Computed values

| crystal | case | functional | remark | average length of the stretching bonds [angstrom] |
|---|---|---|---|---|
| amorphous SiO₂ with a surface OH density of 4.1 nm⁻² | band of the Si-O stretch of O bonded to Mo and Si (mixed with the antisymmetric Mo-O stretch of O bonded to Mo and Si; one mode per cell) at the reacting site after the step O-H* + O-MoOCl3* → (O)2MoOCl2* + HCl (earlier: MoOCl4 binds at O-H and loses Cl as HCl), in-plane cell area of 1.5 nm² | DFT (PBEsol) | one small patch, and a learned potential made the glass; another conformer than in r2SCAN+rVV10; the product may have lower forms | 1.644 |